PBEsol run on rhombohedral Ga1 O3 Sc1 (R32) finished: enthalpy of formation = -2.73 eV atom⁻¹
optB88-vdW run on orthorhombic Mo1 Se8 Ta1 W2 (Pmm2) (remark: doubtful: it includes the strain energy of another functional's geometry) finished: enthalpy of formation = -0.62 eV atom⁻¹
PBE run on tetragonal O5 Ta1 V1 (I4mm) (remark: doubtful: it includes the strain energy of another functional's geometry) finished: enthalpy of formation = -2.42 eV atom⁻¹
SevenNet-0+D3(BJ) (machine-learned potential) run on CuPt-ordered InGaAs2 (R3m) finished: enthalpy of formation = -0.22 eV atom⁻¹
revPBE run on tetragonal Co1 Mg1 Te2 (P-4m2) (remark: not the ground state; doubtful) finished: enthalpy of formation = -0.20 eV atom⁻¹
SevenNet-l3i5 (machine-learned potential) run on Ba2ZrTiO6 (P4/mmm) finished: enthalpy of formation = -3.15 eV atom⁻¹
PBEsol run on rock-salt ScBi (Fm-3m) finished: enthalpy of formation = -0.74 eV atom⁻¹
PET-OMat-S (machine-learned potential) run on Pd4SnN4 (P-43m) finished: enthalpy of formation = 0.97 eV atom⁻¹
vdW-DF-C09 run on rhombohedral Sc2 Se3 (R-3m) finished: enthalpy of formation = -1.79 eV atom⁻¹
PBE+D3(BJ) run on trigonal Cd1 S1 Se1 Zn1 (P3m1) (remark: doubtful: it includes the strain energy of another functional's geometry) finished: enthalpy of formation = -0.62 eV atom⁻¹
PBE run on rhombohedral BaTiO3 (R3m) finished: enthalpy of formation = -3.10 eV atom⁻¹; vs measured: BaTiO3 (P4mm): formation enthalpy -1659.8 kJ/mol, or -3.4405 eV/atom (298 K)
SevenNet-l3i5+D3(BJ) (machine-learned potential) run on trigonal B2 Cd1 I8 (P-3m1) (remark: doubtful: it relaxed to a cell whose proportions differ from the given one's by over 8%) finished: enthalpy of formation = -0.34 eV atom⁻¹